Calculated properties

CaAsSe3 in P1, Si substitutional on As (SiAs) (site 1 of 2), substituted fraction x = 1/6 / PET-OMat-S (machine-learned potential) / substitution energy: 0.2 eV
MgZnAl4O8 in R3m, F substitutional on O (FO) (next to 2 Al, 1 Mg and 1 Zn), substituted fraction x = 1/16 / PBEsol / substitution energy: 2.1 eV
hexagonal gallium monotelluride, Bi substitutional on Ga (BiGa), substituted fraction x = 1/16 / rev-vdW-DF2 (remark: doubtful: it includes the strain energy of another functional's geometry) / substitution energy: 1.5 eV
NbCo3Ni3Al in Amm2, Ga substitutional on Al (GaAl), substituted fraction x = 1/4 / SevenNet-0 (machine-learned potential) / substitution energy: 0.7 eV
RhGaSe3, Sn substitutional on Ga (SnGa) in a sheet, substituted fraction x = 1/4 / PBEsol / substitution energy: 0.5 eV
cadmium germanium diphosphide chalcopyrite, Zn substitutional on Ge (ZnGe), substituted fraction x = 1/8 / OFR2 (remark: doubtful: it includes the strain energy of another functional's geometry) / substitution energy: 1.1 eV
ScTe2 in C2/m, W substitutional on Sc (WSc), substituted fraction x = 1/10 / PET-OMAD-S (machine-learned potential) / substitution energy: 4.0 eV
MgRu6As4 in P-6m2, Pt substitutional on Ru (PtRu) (4-fold site), substituted fraction x = 1/18 / SevenNet-l3i5 (machine-learned potential) / substitution energy: -0.8 eV
Sc8As4S3 in C2/m, Ti substituting for Sc (next to 2 As and 3 S), 1 in 16 / PET-MAD-S 1.6 (machine-learned potential) / substitution energy: 1.3 eV
Ag2Bi2O2SSe in P4mm, Te substitutional on Se (TeSe), substituted fraction x = 1/4 / r2SCAN+D3(BJ) / substitution energy: 0.5 eV
Ca2Ni4AlSi3 in C222, Sb substitutional on Si (SbSi) (4-fold site), substituted fraction x = 1/9 / OFR2 (remark: doubtful: it includes the strain energy of another functional's geometry) / substitution energy: 0.2 eV
Zn6SSe5 in Pmm2, Te substitutional on Se (TeSe) (site 2 of 3), substituted fraction x = 1/10 / optB86b-vdW (remark: doubtful: it includes the strain energy of another functional's geometry) / substitution energy: 0.7 eV
TaNb3AsP3 in Cm, Sb substitutional on P (SbP) (site 5 of 6), substituted fraction x = 1/12 / PBEsol (remark: doubtful: it relaxed to a cell whose proportions differ from the given one's by over 8%) / substitution energy: 2.6 eV
Ni2InO4 in I41/amd, S substituting for O, 1 in 16 / r2SCAN-L (remark: doubtful: it includes the strain energy of another functional's geometry) / substitution energy: 2.1 eV
Sc6P2As3Sb in P-1, Ge substitutional on As (GeAs) (site 1 of 2), substituted fraction x = 1/9 / r2SCAN / substitution energy: 1.9 eV
cinnabar-type mercury(II) selenide, Ge substitutional on Hg (GeHg), substituted fraction x = 1/12 / MACE-MPA-0 (machine-learned potential) (remark: doubtful: it includes the strain energy of another functional's geometry) / substitution energy: 0.1 eV
Sr3InRhO6 in R-3c, Ru substitutional on Rh (RuRh), substituted fraction x = 1/4 / r2SCAN (remark: doubtful: the run may have ended in a false, metastable or unconverged electronic or spin state) / substitution energy: 0.5 eV
Cs2Ag2TiS4 in P4_2/mcm, Sb substitutional on Ti (SbTi), substituted fraction x = 1/4 / r2SCAN / substitution energy: 5.5 eV
Mg2Pb5S5Se2 in Cm, P substitutional on S (PS) (site 5 of 5), substituted fraction x = 1/15 / PBEsol / substitution energy: 2.1 eV
stannite Cu2HgSnTe4, W substitutional on Sn (WSn), substituted fraction x = 1/4 / LDA (remark: doubtful: it includes the strain energy of another functional's geometry) / substitution energy: 2.6 eV
AgNCO in P2_1/m, Re substitutional on Ag (ReAg), substituted fraction x = 1/8 / HSE06 (remark: doubtful: it includes the strain energy of another functional's geometry) / substitution energy: 3.5 eV
PdSe6Br2 in P-1, Cl substitutional on Br (ClBr), substituted fraction x = 1/6 / TM (remark: doubtful: it includes the strain energy of another functional's geometry) / substitution energy: -0.1 eV
Y2PtNiC in P4/mmm, Au substituting for Ni, 1 in 6 / MACE-MPA-0 (machine-learned potential) / substitution energy: 1.3 eV
CuHg2InS4 in Pmn2_1, Ni substitutional on Cu (NiCu), substituted fraction x = 1/4 / HSE06 (remark: doubtful: it includes the strain energy of another functional's geometry) / substitution energy: 0.0 eV